Calculated properties

1. NbV3C2As2 [P3m1]: r²SCAN reflectance dip wavelength 410 nm, reflectance at the dip 41 %
2. C18H12N2O2Pt [P2_1/c]: r2SCAN+rVV10 Bader volume averaged over N sites 11.2 Å^3, Bader volume averaged over H sites 6.6 Å^3, Bader volume averaged over Pt sites 19.8 Å^3, Bader volume averaged over C sites 10.2 Å^3, Bader volume averaged over O sites 14.5 Å^3
3. (VO)2(SeO3)2·5H2O [C2/c]: r2SCAN+U+rVV10 mean V spin magnetic moment including the spin polarization it induces 1 Bohr magnetons
4. Sr3RhGe3 [Cmcm]: r²SCAN electronic density of states at the Fermi level N(EF) 0.54 per eV per atom